Calculated properties

PET-OMAD-S+D3(BJ) (machine-learned potential) gives Cd6S4TeSe (C2) (remark: doubtful: the cell and its end members may not have kept one structure) a mixing enthalpy with respect to C2/c Cd3S2Se and C2/c Cd3S2Te of 2.089 meV/atom.